Computed values

Crystal & Case & Functional & Remark & Result \\
\hline
amorphous mixed oxide of indium, gallium and zinc in the atomic proportions 2:1:3 & Zn atom (bonded to 4 O; 2.77 Å from the defect) at interstitial H (charge -1; as H on metal; nearest metals Zn at 1.7 Å, Zn at 1.9 Å, Zn at 2.5 Å, Zn at 2.8 Å and Zn at 3.1 Å) & LAK on r2SCAN geometries & such values missed their lab check; a learned potential made the glass; usually not the lowest form at this charge; includes a lasting rearrangement of the glass & zinc-67 quadrupolar coupling C_Q -21.7 MHz \\
amorphous ternary oxide containing gallium and zinc in a mole ratio of 1 to 5 & Zn atom (bonded to 4 O; to 5 O without the defect; 2.35 Å from the defect) at an O vacancy (charge +2; the missing O was bonded to 5 Zn; nearest metals Zn at 2.3 Å, Zn at 2.3 Å, Zn at 2.4 Å, Zn at 2.6 Å and Zn at 2.7 Å) & HSE06 on r2SCAN geometries & such values missed their lab check; a learned potential made the glass; includes a lasting rearrangement of the glass; the sign means little, as η is near 1 & zinc-67 quadrupolar coupling C_Q -16.4 MHz \\
amorphous ternary oxide containing gallium and zinc in a mole ratio of 2 to 1 & Zn atom (bonded to 4 O; 3.68 Å from the defect) at an O vacancy (charge 0; the missing O was bonded to 3 Ga; nearest metals Ga at 1.3 Å, Ga at 1.8 Å, Ga at 2.9 Å, Zn at 3.4 Å and Ga at 3.5 Å) & HSE06 on r2SCAN geometries & such values missed their lab check; a learned potential made the glass; includes a lasting rearrangement of the glass; the sign means little, as η is near 1 & zinc-67 quadrupolar coupling C_Q 26.9 MHz \\
amorphous In-Zn oxide (In:Zn = 1:5) & Zn atom (bonded to 5 O; to 4 O without the defect; 3.03 Å from the defect) at interstitial H (charge -1; as a hydroxyl; nearest metals Zn at 2.4 Å, Zn at 2.4 Å, Zn at 2.7 Å, Zn at 2.7 Å and Zn at 3.0 Å) & DFT-r2SCAN & such values missed their lab check; a learned potential made the glass; it may ionize in a larger cell; metals trap two of the electrons, and in HSE06 such forms are almost never as stable as charge +1; includes a lasting rearrangement of the glass; the sign means little, as η is near 1 & zinc-67 quadrupolar coupling C_Q -12.3 MHz; EFG tensor asymmetry 0.90 \\
amorphous ternary oxide containing indium and zinc in a mole ratio of 2 to 1 & Zn atom (neighbours O at 2.00, 2.03, 2.10 and 2.13 Å; H at 1.91 Å; nearest metal In at 2.97 Å; 1.91 Å from the defect) at interstitial H (charge -1; as H on metal; nearest metals Zn at 1.9 Å, In at 2.0 Å, Zn at 2.1 Å, Zn at 2.8 Å and In at 3.3 Å) & DFT-r2SCAN & such values missed their lab check; a learned potential made the glass; usually not the lowest form at this charge; the sign means little, as η is near 1 & zinc-67 quadrupolar coupling C_Q -18.6 MHz; EFG tensor asymmetry 0.99 \\
amorphous mixed oxide of indium, gallium and zinc in the atomic proportions 1:3:6 & Zn atom (bonded to 4 O; 3.34 Å from the defect) at an O vacancy with one H 3.6 Å away (charge -1; as H on metal; the missing O was bonded to 4 Zn; the metals nearest to the vacant site are Zn at 1.6 Å, In at 1.6 Å, Zn at 1.9 Å, Zn at 3.3 Å and Zn at 3.5 Å) & HSE06 on r2SCAN geometries & such values missed their lab check; a learned potential made the glass; metals trap two of the electrons, and in HSE06 such forms are almost never as stable as charge +1 & zinc-67 quadrupolar coupling C_Q 29.0 MHz \\
amorphous mixed oxide of indium, gallium and zinc in the atomic proportions 3:1:1 & Zn atom (bonded to 4 O; 2.54 Å from the defect) at interstitial H (charge +1; as a hydroxyl; nearest metals In at 2.4 Å, Zn at 2.5 Å, Zn at 2.6 Å, In at 2.6 Å and In at 2.6 Å) & DFT-r2SCAN & such values missed their lab check; a learned potential made the glass & zinc-67 quadrupolar coupling C_Q 24.6 MHz; EFG tensor asymmetry 0.80 \\
amorphous ternary oxide containing gallium and zinc in a mole ratio of 1 to 2 & Zn atom (bonded to 4 O at 1.92 to 1.98 Å) (the lower in coupling of 2 such), defect-free, melt-quenched sample 6 & HSE06 on r2SCAN geometries & such values missed their lab check; a learned potential made the glass & zinc-67 quadrupolar coupling C_Q 8.1 MHz \\
amorphous mixed oxide of indium, gallium and zinc in the atomic proportions 3:1:2 & Zn atom (neighbours O at 1.97, 2.00, 2.04, 2.11 and 2.13 Å; nearest metal In at 3.10 Å; 2.47 Å from the defect) at interstitial H (charge +1; as a hydroxyl; nearest metals Zn at 2.3 Å, Zn at 2.5 Å, Zn at 2.8 Å, Ga at 3.1 Å and Zn at 3.1 Å) & DFT-r2SCAN & such values missed their lab check; a learned potential made the glass & zinc-67 quadrupolar coupling C_Q 22.7 MHz; EFG tensor asymmetry 0.49 \\
amorphous ternary oxide containing gallium and zinc in a mole ratio of 5 to 1 & Zn atom (bonded to 4 O; 3.07 Å from the defect) at interstitial H (charge +1; as a hydroxyl; nearest metals Ga at 2.3 Å, Zn at 2.3 Å, Ga at 2.6 Å, Ga at 2.7 Å and Ga at 2.8 Å) & HSE06 on r2SCAN geometries & such values missed their lab check; a learned potential made the glass; includes a lasting rearrangement of the glass & zinc-67 quadrupolar coupling C_Q 20.7 MHz \\
amorphous ternary oxide containing indium and zinc in a mole ratio of 1 to 3 & Zn atom (neighbours O at 1.87, 1.92, 2.03 and 2.48 Å; nearest metal In at 2.77 Å; 2.54 Å from the defect) at an O vacancy (charge +2; the missing O was bonded to 4 Zn; nearest metals Zn at 2.2 Å, Zn at 2.4 Å, Zn at 2.5 Å, Zn at 2.8 Å and Zn at 3.5 Å) & LAK on r2SCAN geometries & such values missed their lab check; a learned potential made the glass; the sign means little, as η is near 1 & zinc-67 quadrupolar coupling C_Q 40.2 MHz; EFG tensor asymmetry 0.83 \\
amorphous mixed oxide of indium, gallium and zinc in the atomic proportions 2:3:1 & Zn atom (bonded to 5 O; 2.32 Å from the defect) at interstitial H (charge +1; as a hydroxyl; nearest metals Zn at 2.3 Å, Zn at 2.4 Å, Ga at 2.4 Å, Ga at 2.5 Å and In at 3.0 Å) & LAK on r2SCAN geometries & such values missed their lab check; a learned potential made the glass & zinc-67 quadrupolar coupling C_Q 16.2 MHz \\